Computed values

GaPd$_8$Te$_2$ (Immm) was studied in r²SCAN, where its mean Bader basin volume (Pd) equals 16.8 Å³, its mean Bader basin volume (Ga) equals 12.0 Å³ and its mean Bader basin volume (Te) equals 19.6 Å³.
BiF4 (I41/amd) was studied in r²SCAN, where its mean Bader basin volume (Bi) equals 13.2 Å³ and its mean Bader basin volume (F) equals 14.5 Å³.
Within r²SCAN+rVV10, RuLa$_3$Br$_3$ (I4$_1$32) is found to have a mean Bader basin volume (La) of 24.1 Å³, a mean Bader basin volume (Ru) of 32.5 Å³ and a mean Bader basin volume (Br) of 37.7 Å³.
In$_2$Ag$_4$La$_3$ (C2/m) was studied in r²SCAN, where its mean Bader basin volume (La) equals 24.2 Å³, its mean Bader basin volume (Ag) equals 26.1 Å³ and its mean Bader basin volume (In) equals 27.5 Å³.
Within r²SCAN, Rh$_6$MgSb$_4$ (P$\bar{6}$m2) is found to have a mean Bader basin volume (Mg) of 7.1 Å³, a mean Bader basin volume (Rh) of 18.4 Å³ and a mean Bader basin volume (Sb) of 19.4 Å³.
Within r²SCAN+rVV10, PuLa$_2$Cs$_3$Se$_6$ (C2/m) is found to have a mean Bader basin volume (Cs) of 38.8 Å³, a mean Bader basin volume (La) of 22.5 Å³, a mean Bader basin volume (Pu) of 22.3 Å³ and a mean Bader basin volume (Se) of 39.5 Å³.
Zr2In3 (Fdd2) was studied in r²SCAN, where its mean Bader basin volume (Zr) equals 18.1 Å³ and its mean Bader basin volume (In) equals 25.0 Å³.
Fe$_7$Y$_2$B$_3$ (P6/mmm) was studied in r²SCAN, where its mean Bader basin volume (Y) equals 14.3 Å³, its mean Bader basin volume (Fe) equals 13.0 Å³ and its mean Bader basin volume (B) equals 10.3 Å³.
FeMgCa$_2$O$_6$ (C2/m) was studied in r²SCAN+U, where its mean Bader basin volume (Ca) equals 11.6 Å³, its mean Bader basin volume (Mg) equals 4.2 Å³, its mean Bader basin volume (Fe) equals 5.9 Å³ and its mean Bader basin volume (O) equals 12.6 Å³.
SrBa$_2$Te$_3$ (P$\bar{3}$m1) was studied in r²SCAN+rVV10, where its mean Bader basin volume (Ba) equals 29.4 Å³, its mean Bader basin volume (Sr) equals 21.2 Å³ and its mean Bader basin volume (Te) equals 55.4 Å³.
RhGd$_2$LiO$_6$ (P2$_1$/c) was studied in r²SCAN, where its mean Bader basin volume (Li) equals 2.8 Å³, its mean Bader basin volume (Gd) equals 13.9 Å³, its mean Bader basin volume (Rh) equals 9.8 Å³ and its mean Bader basin volume (O) equals 12.3 Å³.
Within r²SCAN, Ag$_5$Ba$_3$ (Cmcm) is found to have a mean Bader basin volume (Ba) of 30.7 Å³ and a mean Bader basin volume (Ag) of 32.0 Å³.